## TlAg2RhF6 [R-3]
r²SCAN results
minimum Rh–F interatomic distance: 1.98 angstrom
minimum Ag–F interatomic distance: 2.33 angstrom
minimum Tl–F interatomic distance: 2.67 angstrom

## C24H24B2O6 [P-1]
r2SCAN+rVV10 results
splitting of the top two valence bands: 0.64 eV

## TbCuPb [P63mc]
r²SCAN results
E_form: -0.53 eV atom⁻¹

## Ba3Au4Sb4 [Immm]
r2SCAN+rVV10 results
average QTAIM charge of Ba: 1.36 e
average QTAIM charge of Au: -0.80 e
average QTAIM charge of Sb: -0.22 e